Simulation summary

DFT (LDA) predicts that C1 O1 (Pnma, no. 62) (pressurized to 2 GPa) (remark: doubtful) has a m_h* (harmonic average over directions) of 3.659 m₀.

DFT-HSE06 gives LiMnBi (P4/nmm) (remark: doubtful: it includes the strain energy of another functional's geometry) a formation energy from the elements of -0.34 eV atom⁻¹.